DFT results

Task: estimate the DFT (r2SCAN) result for Fe₂NbTi₃ (space group No. 123).
Answer: unit cell dimension a 2.955 Å, lattice constant c 9.843 Å, volumetric mass density 6.729 g/cm^3 and average nearest-neighbor distance ⟨dNN⟩ 2.599 Å

Task: estimate the DFT (PBEsol) result for Au₂Ba₃P₄Zn₂ (space group No. 164) (at 4 GPa).
Answer: volume per atom 22.5 Å^3/atom

Task: estimate the rVV10 result for C₁₆H₁₂N₈Se₂ (space group No. 2) (remark: doubtful).
Answer: hole effective mass (harmonic mean over directions) 3.080 m₀

Task: estimate the rSCAN result for O₆Si₂Ti (space group No. 5) (+5.4% shear strain between [001] and [010]) (remark: doubtful).
Answer: hole effective mass (harmonic mean over directions) 2.281 m₀